Calculated properties

CsSb(PO4)2 (P-3)
functional: r2SCAN
average phonon frequency of the Cs atoms: 56 cm^-1
average phonon frequency of the Sb atoms: 243 cm^-1
average phonon frequency of the P atoms: 641 cm^-1
average phonon frequency of the O atoms: 513 cm^-1

ZrMoP (P-62m, no. 189)
functional: r2SCAN
average phonon frequency of the Zr atoms: 181 cm^-1
average phonon frequency of the Mo atoms: 205 cm^-1
average phonon frequency of the P atoms: 327 cm^-1

BiCdO3 (R3, no. 146)
functional: r2SCAN
average phonon frequency of the Bi atoms: 126 cm^-1
average phonon frequency of the Cd atoms: 121 cm^-1
average phonon frequency of the O atoms: 356 cm^-1

Cu3(SeO3)2Br2 (C2/m, no. 12)
functional: r2SCAN+rVV10
average phonon frequency of the Cu atoms: 193 cm^-1
average phonon frequency of the Se atoms: 243 cm^-1
average phonon frequency of the Br atoms: 94 cm^-1
average phonon frequency of the O atoms: 453 cm^-1

Ba2Fe2OSe2F2 (I4/mmm, no. 139)
functional: r2SCAN
average phonon frequency of the Ba atoms: 104 cm^-1
average phonon frequency of the Fe atoms: 143 cm^-1
average phonon frequency of the O atoms: 307 cm^-1
average phonon frequency of the Se atoms: 133 cm^-1
average phonon frequency of the F atoms: 237 cm^-1

Ta2Se (P4/nmm, no. 129)
functional: r2SCAN+rVV10
average phonon frequency of the Ta atoms: 136 cm^-1
average phonon frequency of the Se atoms: 164 cm^-1

Cu8O7 (I-4m2, no. 119)
functional: r2SCAN
average phonon frequency of the Cu atoms: 194 cm^-1
average phonon frequency of the O atoms: 446 cm^-1

matlockite-type yttrium oxychloride
functional: r2SCAN
average phonon frequency of the Y atoms: 177 cm^-1
average phonon frequency of the O atoms: 442 cm^-1
average phonon frequency of the Cl atoms: 164 cm^-1

La3BS6 (Cmc21, no. 36)
functional: r2SCAN
average phonon frequency of the La atoms: 108 cm^-1
average phonon frequency of the B atoms: 517 cm^-1
average phonon frequency of the S atoms: 230 cm^-1

CuZnP2O7 (P-1)
functional: r2SCAN
average phonon frequency of the Cu atoms: 202 cm^-1
average phonon frequency of the Zn atoms: 171 cm^-1
average phonon frequency of the P atoms: 641 cm^-1
average phonon frequency of the O atoms: 528 cm^-1

YNi2 (Fd-3m)
functional: r2SCAN
average phonon frequency of the Y atoms: 138 cm^-1
average phonon frequency of the Ni atoms: 172 cm^-1

SrGe2P2 (R-3m)
functional: r2SCAN+rVV10
arithmetic mean of the phonon frequencies: 177 cm^-1
Θ_D from the first moment of the phonon DOS: 339 K
largest phonon DOS gap: 62 cm^-1
ZPE: 32.9 meV atom⁻¹
constant-volume specific heat (Cv, 298 K): 0.394 J g⁻¹ K⁻¹